| compound | system | theory | remark | relative energy (same capacitor with a polar film = 0) [meV per formula unit] | part of the energy relative to the polar capacitor that comes from the two interfaces and the field [J/m²] |
|---|---|---|---|---|---|
| tetragonal P42/nmc HfO<sub>2</sub> (100) film sandwiched between Mo(110) electrodes under short-circuit conditions | 8 cation planes thick, clamped to the polar phase's lattice, pseudocubic indices, fourfold axis in the plane along the polar phase's long axis, bcc Mo strained to fit the film, abrupt single-domain model | r²SCAN+rVV10 | not checked against measurements | 76 | -0.14 |